* orthorhombic InCuSe2 (space group Pmn21), (010)-plane biaxial strain: +2%: SevenNet-l3i5 (machine-learned potential) energy relative to the unstrained cell 5.156 meV/atom, mean in-plane stress, positive in tension 1.623 GPa
* orthorhombic TiZr2Pb3O9 (space group Amm2): MACE-MPA-0 (machine-learned potential) energy of formation -2.54 eV per atom
* HfTeF2 (space group P4/mmm), +2% biaxial strain in the (001) plane, other dimensions held: PET-MAD-S 1.6 (machine-learned potential) lowest optical phonon at the zone centre (negative if imaginary) 38.78 cm⁻¹
* hexagonal TaBiS4 (space group P-6m2): LAK (remark: doubtful: it includes the strain energy of another functional's geometry) energy of formation -0.37 eV per atom